formula & space group & case & functional & volume per atom [A^3/atom] \\
\hline
cubic ScPb₂TaO₆ & #225 & at 6 GPa & PET-OMAD-S (machine-learned potential) & 12.9 \\
MoRh₅ & #65 & - & DFT (r2SCAN) & 14.0 \\
HfTaV₂O₆ & #146 & at 15 GPa & DFT (PBEsol) & 10.2 \\
AgF₂H & #166 & - & DFT (r2SCAN) & 13.9 \\